* MoOI2(a) → MoOI(a) + I(a) on the Mo(321) facet: rev-vdW-DF2 (remark: this method puts whole depositions too far uphill; a bond is so stretched that an adsorbate may be little more than its pieces) reaction energy at infinite separation of the adsorbed species -0.28 eV
* cyclo[C(CH2)CHCHCHCH]* → cyclo[C(CH)CHCHCHCH]* + H* on Ru(0001): optB88-vdW//rev-vdW-DF2 (remark: not checked against measurements) reaction energy at infinite separation of the adsorbed species 0.31 eV
* amorphous SiO2 with 4.1 Si-CH3 per nm², reaction RuO4 → RuO4 (which only trades O with the surface, and is left with no bond to it), 1.45 nm² cell: r2SCAN+rVV10 (remark: not checked against measurements; a product has no bond to the surface, and might desorb; may include the release of crowding strain; one patch of a glass that a learned potential made; other bonds change too; the slab may have a lower form) reaction energy before product desorption, relative to the separated reactants -0.35 eV